DFT results

According to r2SCAN ΔSCF on r2SCAN+rVV10 geometries, a Cl atom (bonded to Si, and to Al of the surface) of intact adsorbed SiMe3Cl on bare a-Al2O3 (coverage 0.90 per nm²) (remark: its lab check passed, but had no case like this; one small patch, and a learned potential made the glass; at best metastable, as a reacted form is lower) has a binding energy Eb of the chlorine 2p3/2 level with respect to the vacuum level of the surface without adsorbates (calibrated to one measured line) of 206.37 eV.